{"formula": "m-HfO₂(-111) with surface chlorine in both bridging (6.9 nm⁻²) and terminal (2.3 nm⁻²) positions", "case": "(dimethylamino)trimethylsilane adsorbed, cell footprint 1.31 nm²", "xc": "optB88-vdW//r2SCAN+rVV10", "remark": "not checked against measurements; includes the strain of a crowded layer", "adsorption energy for molecular (undissociated) adsorption, negative if favorable [eV]": -0.66}
{"formula": "a-SiO₂ slab with 4.1 surface OH per nm²", "case": "bis(ethylcyclopentadienyl)ruthenium adsorbed on a full inhibitor layer of tris(dimethylamino)(methyl)silane (bound by SiMe(NMe2)3 + H* → SiC5H15N2* + C2H7N; 1.4 per nm²), less one molecule per cell,, cell footprint 1.45 nm²", "xc": "HSE06-D3(BJ)//r2SCAN+rVV10", "remark": "not checked against measurements; one patch of a glass that a learned potential made; the slab has a lower form", "adsorption energy for molecular (undissociated) adsorption, negative if favorable [eV]": -1.25}
{"formula": "bare Cu(111) surface", "case": "tetrakis(dimethylamido)hafnium adsorbed on a full inhibitor layer of diethyl sulfide (bound by Et2S → C4H9S* + ½ H2; 2.7 per nm²), cell footprint 1.48 nm²", "xc": "r2SCAN+rVV10", "remark": "not checked against measurements", "adsorption energy for molecular (undissociated) adsorption, negative if favorable [eV]": -0.76}
{"formula": "bare Ru(0001) surface", "case": "bis(ethylcyclopentadienyl)ruthenium adsorbed on a full inhibitor layer of methanethiol (bound by MeSH → CH3S* + ½ H2; 6.3 per nm²), cell footprint 1.57 nm²", "xc": "optB88-vdW//r2SCAN+rVV10", "remark": "not checked against measurements", "adsorption energy for molecular (undissociated) adsorption, negative if favorable [eV]": -0.68}
{"formula": "amorphous Si3N4 with 4.3 NH2 and 4.3 NH per nm²", "case": "Mo(CO)6 adsorbed on a full inhibitor layer of pivalic acid (bound by tBuCOOH + NH2* → C5H9O2* + NH3; 3.4 per nm²), less one molecule per cell,, 1.16 nm² cell", "xc": "rev-vdW-DF2//r2SCAN+rVV10", "remark": "not checked against measurements; one patch of a glass that a learned potential made; the slab has a lower form", "adsorption energy for molecular (undissociated) adsorption, negative if favorable [eV]": -0.51}
{"formula": "amorphous Al2O3 with 7.2 OH per nm²", "case": "tetrakis(dimethylamido)hafnium adsorbed on a full inhibitor layer of ethanol (bound by EtOH + OH* → C2H5O* + H2O; 5.4 per nm²), 1.11 nm² cell", "xc": "HSE06-D3(BJ)//r2SCAN+rVV10", "remark": "not checked against measurements; one patch of a glass that a learned potential made; the slab has a lower form", "adsorption energy for molecular (undissociated) adsorption, negative if favorable [eV]": -0.80}
{"formula": "bare TiN(100)", "case": "tricarbonyl(trimethylenemethane)ruthenium adsorbed on a full inhibitor layer of 1-hexyne (bound by BuCCH → C6H9* + ½ H2; 5.6 per nm²), less one molecule per cell,, 1.78 nm² cell", "xc": "optB88-vdW//r2SCAN+rVV10", "remark": "not checked against measurements", "adsorption energy for molecular (undissociated) adsorption, negative if favorable [eV]": -0.73}
{"formula": "bare W(110) surface", "case": "(diisopropylamino)silane adsorbed on a full inhibitor layer of (dimethylamino)trimethylsilane (bound by SiMe3(NMe2) → SiC5H14N* + ½ H2; 2.0 per nm²), less one molecule per cell,, cell footprint 1.48 nm²", "xc": "optB88-vdW//r2SCAN+rVV10", "remark": "not checked against measurements", "adsorption energy for molecular (undissociated) adsorption, negative if favorable [eV]": -3.09}